Simulation summary

| Compound | Space group | System | Method | Result | expt. |
|---|---|---|---|---|---|
| face-centered cubic Pd | - | - | PW91 | bulk modulus 169 GPa | bulk modulus 189 GPa (isothermal) |
| Bi2 Ge1 Te4 | - | two-dimensional (2D) nanosheet | HSEsol | ionization potential 5.63 eV | - |
| S5 Ta1 V1 | I4mm | at 2 GPa | GGA-PBE | density of states within about 0.2 eV of the Fermi level 0.547 states/eV per atom | - |
| CaPt2P2 | I4/mmm | - | PET-OMat-S (machine-learned potential) | volume 17.3 Å³/atom | - |
| SnSi2C3 | P3m1 | - | PET-OMAD-S+D3(BJ) (machine-learned potential) | elastic constant C44 107.6 GPa | - |
| Bi1 O6 Sn2 Ta1 | Pmm2 | - | rev-vdW-DF2 | theoretical band gap 1.59 eV | - |
| rocksalt SnSb | Fm-3m | - | PET-MAD-S 1.6 (machine-learned potential) | shear modulus (Hill average) 32.70 GPa; Young's modulus (Hill average) 82.41 GPa; elastic constant C11 131.8 GPa; elastic constant C12 19.95 GPa; elastic constant C44 22.48 GPa; Poisson's ratio (Hill average) 0.260 | - |
| Ir3 Ta1 | Pm-3m | on the lattice of FeIr3 | PET-OMat-S (machine-learned potential) | bulk modulus 464 GPa | - |